First-principles data

With r²SCAN, we obtain for O2Te (space group Ima2) an average on-site force constant of Te of 406 N/m and an average on-site force constant of O of 196 N/m.
Calculations on Ba(O2)3 (space group C2/c) with r²SCAN yield an average on-site force constant of Ba of 84 N/m and an average on-site force constant of O of 274 N/m.
With r²SCAN, we obtain for Cs3GdO6Sb2 (space group P-3m1) an average on-site force constant of Cs of 47 N/m, an average on-site force constant of Gd of 178 N/m, an average on-site force constant of Sb of 397 N/m and an average on-site force constant of O of 157 N/m.
Calculations on Al5CuSe8 (space group C2) with r²SCAN yield an average on-site force constant of Cu of 62 N/m, an average on-site force constant of Al of 168 N/m and an average on-site force constant of Se of 139 N/m.
Calculations on Cr2O8ScY (space group F222) with r2SCAN+U yield an average on-site force constant of Y of 223 N/m, an average on-site force constant of Sc of 129 N/m, an average on-site force constant of Cr of 723 N/m and an average on-site force constant of O of 227 N/m.
With r²SCAN, we obtain for AlB2Li3O6 (space group P-1) an average on-site force constant of Li of 81 N/m, an average on-site force constant of Al of 460 N/m, an average on-site force constant of B of 632 N/m and an average on-site force constant of O of 358 N/m.
Calculations on OSiSr3 (space group Pnma) with r2SCAN+rVV10 yield an average on-site force constant of Sr of 82 N/m, an average on-site force constant of Si of 60 N/m and an average on-site force constant of O of 93 N/m.
Calculations on Na2Cr2O7 (space group P-1) with r²SCAN yield an average on-site force constant of Na of 38 N/m, an average on-site force constant of Cr of 995 N/m and an average on-site force constant of O of 283 N/m.
Calculations on Ag2BaGeSe4 (space group I222) with r2SCAN+rVV10 yield an average on-site force constant of Ag of 52 N/m, an average on-site force constant of Ba of 57 N/m, an average on-site force constant of Ge of 216 N/m and an average on-site force constant of Se of 109 N/m.
With r²SCAN, we obtain for siegenite (CoNi2S4) an average on-site force constant of Ni of 185 N/m, an average on-site force constant of Co of 166 N/m and an average on-site force constant of S of 151 N/m.
With r²SCAN, we obtain for N3SrW (space group P1) an average on-site force constant of Sr of 106 N/m, an average on-site force constant of W of 702 N/m and an average on-site force constant of N of 281 N/m.
With r2SCAN+rVV10, we obtain for BaFe2Se3 (space group Pm) an average on-site force constant of Ba of 38 N/m, an average on-site force constant of Fe of 147 N/m and an average on-site force constant of Se of 110 N/m.
With r²SCAN, we obtain for GdO4Ru (space group C2/c) an average on-site force constant of Gd of 199 N/m, an average on-site force constant of Ru of 539 N/m and an average on-site force constant of O of 201 N/m.
With r²SCAN, we obtain for hexagonal BRh an average on-site force constant of Rh of 241 N/m and an average on-site force constant of B of 149 N/m.
Calculations on As3RbZn4 (space group P4/mmm) with r²SCAN yield an average on-site force constant of Rb of 21 N/m, an average on-site force constant of Zn of 70 N/m and an average on-site force constant of As of 107 N/m.
Calculations on F5GeSb (space group P1) with r2SCAN+rVV10 yield an average on-site force constant of Ge of 201 N/m, an average on-site force constant of Sb of 309 N/m and an average on-site force constant of F of 104 N/m.
Calculations on H4Li3Rh (space group Cmcm) with r²SCAN yield an average on-site force constant of Li of 47 N/m, an average on-site force constant of Rh of 322 N/m and an average on-site force constant of H of 86 N/m.
With r2SCAN+U, we obtain for CrCsO7P2 (space group P2_1/c) an average on-site force constant of Cs of 51 N/m, an average on-site force constant of Cr of 353 N/m, an average on-site force constant of P of 1013 N/m and an average on-site force constant of O of 370 N/m.
Calculations on OsSbSe (space group P2_1/c) with r²SCAN yield an average on-site force constant of Os of 312 N/m, an average on-site force constant of Sb of 207 N/m and an average on-site force constant of Se of 221 N/m.
With r2SCAN+U, we obtain for FeIn2O4 (space group I4_1/amd) an average on-site force constant of Fe of 113 N/m, an average on-site force constant of In of 282 N/m and an average on-site force constant of O of 175 N/m.
Calculations on Au2S2Sr (space group I4_1/amd) with r2SCAN+rVV10 yield an average on-site force constant of Sr of 61 N/m, an average on-site force constant of Au of 120 N/m and an average on-site force constant of S of 147 N/m.
With r²SCAN, we obtain for Ba2N2Si (space group Cmce) an average on-site force constant of Ba of 77 N/m, an average on-site force constant of Si of 299 N/m and an average on-site force constant of N of 166 N/m.
Calculations on Ag2CuO4Pt (space group P2/m) with r²SCAN yield an average on-site force constant of Ag of 108 N/m, an average on-site force constant of Cu of 214 N/m, an average on-site force constant of Pt of 707 N/m and an average on-site force constant of O of 240 N/m.
With r2SCAN+U, we obtain for F6MoNi (space group R-3) an average on-site force constant of Ni of 223 N/m, an average on-site force constant of Mo of 579 N/m and an average on-site force constant of F of 131 N/m.